Computed values

revPBE run on tetragonal zirconia(100), 7.2 Å thick finished: ionization energy = 5.9 eV
PBE+D3 run on PbSnO2 (P4/nmm), sheet, 4-layer finished: ionization energy = 3.4 eV
r²SCAN run on ordered Mg0.75Zn0.25O(110) (P4/mmm), 10.6 Å thick finished: ionization energy = 4.9 eV
PBE run on Hf2SnS5O, sheet (remark: doubtful) finished: ionization energy = 6.3 eV
PBE+D3 run on beta-germanium nitride(0001), 6.2 Å thick finished: ionization energy = 6.1 eV
PBE+rVV10L run on germanium (Ge), (111) surface plane, H-passivated thin film, t = 16.4 Å finished: ionization energy = 4.4 eV
PBEsol run on InGaPAs(010) (Pm), 18.3 Å thick finished: ionization energy = 5.0 eV
r²SCAN run on zircon-type lanthanum vanadate(110), 7.9 Å thick finished: ionization energy = 7.4 eV
PBE run on orthorhombic barium iodide(001) (Pnma), 10.8 Å thick finished: ionization energy = 6.6 eV
PBE run on Ti3SSe5, sheet finished: ionization energy = 6.2 eV
PBEsol run on chromium(III) oxychloride (CrOCl), sheet finished: ionization energy = 5.5 eV
LDA run on ScInAl2O6(10-10) (P-3m1), 11.2 Å thick finished: ionization energy = 6.1 eV
PBE run on InGa2PAs2(11-20) (P3m1), 6.2 Å thick finished: ionization energy = 5.1 eV
HSE06@PBE run on beta-lithium gallate(100), 8.1 Å thick finished: ionization energy = 7.0 eV
LDA run on α-cesium perrhenate(001), 14.7 Å thick finished: ionization energy = 7.6 eV
HSE06@PBE run on HfSiC2(11-20) (R3m), 6.6 Å thick finished: ionization energy = 4.2 eV
WC run on ordered Mg0.5Cd0.5S, (11-20) film, roughly 8 Å in thickness, corresponding to a {110} face of the cubic parent finished: ionization energy = 6.3 eV
HSE06 run on diamond cubic Si (Fd-3m), (110) surface, 9.6 Å film, hydrogen-capped finished: ionization energy = 5.1 eV
PBE run on KMgSb(100) (P4/nmm), 19.4 Å thick finished: ionization energy = 3.6 eV
PBEsol run on CdHg4Te5 (R3m), (11-20) surface, 6.9 Å film finished: ionization energy = 4.9 eV
rev-vdW-DF2 run on ordered PbS0.5Se0.5(11-20) (R-3m), 8.5 Å thick finished: ionization energy = 4.8 eV
PBE run on CdHgSe2 (P3m1), (11-20) surface, 6.5 Å film finished: ionization energy = 5.6 eV
LDA run on ScGe2SbS5 (P3m1), sheet, 1L (remark: doubtful) finished: ionization energy = 6.8 eV
PBE run on BaSnS2(010) (P2_1/c), 18.0 Å thick finished: ionization energy = 3.7 eV